Task: estimate the r2SCAN+rVV10 with HSE06 band edges result for a monoclinic Cu2SiS3 (010)/cubic NaBr (110) heterostructure, fit 2.
Answer: valence band step from NaBr to Cu2SiS3 1.93 eV and conduction band step from NaBr to Cu2SiS3 -0.900 eV

Task: estimate the r2SCAN+rVV10 result for rhombohedral ZnPdF6 (11-20)/tetragonal GeO2 (100).
Answer: separation work 0.703 J/m^2, closest atomic contact across the interface 1.94 Å and interfacial dipole -0.161 eV

Q: What does DFT-r2SCAN give for (Be,Sc)O_x-inserted amorphous SiO2/HfO2 (inserted cations: 75% Be, 25% Sc) (remark: a learned potential made the glass)?
A: The V_th shift is 0.051 V, the thickness increase is 1.36 Å and the energy difference ΔE per cation relative to the parent oxide crystal is 0.407 eV.

Task: estimate the HSE06+SOC result for the junction between Ge0.59375Si0.40625 and Ge0.09375Si0.90625 (substrate: Si0.5Ge0.5(001)).
Answer: conduction band step from Ge0.59375Si0.40625 to Ge0.09375Si0.90625 -0.453 eV, valence band step from Ge0.09375Si0.90625 to Ge0.59375Si0.40625 0.317 eV, theoretical bandgap of Ge0.59375Si0.40625 0.955 eV and theoretical bandgap of Ge0.09375Si0.90625 0.819 eV